Calculated properties

rev-vdW-DF2 run on surface reaction BCl3_ads → BCl2_ads + Cl_ads on single-crystal Ir(111) finished: boron-chlorine distance in the activated complex (bond being broken) = 2.41 Å, abs(ν_imag) at the TS, rigid slab = 182 1/cm, net Bader charge of the adsorbate at the transition state = -0.25 e, change in forward activation energy on including zero-point energy = -0.01 eV
rev-vdW-DF2 run on surface reaction BHCl_ads → BH_ads + Cl_ads on single-crystal Rh(111) finished: boron-chlorine distance in the activated complex (bond being broken) = 2.01 Å, abs(ν_imag) at the TS, rigid slab = 81 1/cm, net Bader charge of the adsorbate at the transition state = -0.05 e, change in forward activation energy on including zero-point energy = -0.02 eV
rev-vdW-DF2 run on B–Cl bond scission of BCl* to B* + Cl* over Cu(111) finished: boron-chlorine distance in the activated complex (bond being broken) = 2.51 Å, abs(ν_imag) at the TS, rigid slab = 145 1/cm, net Bader charge of the adsorbate at the transition state = -0.45 e, change in forward activation energy on including zero-point energy = -0.03 eV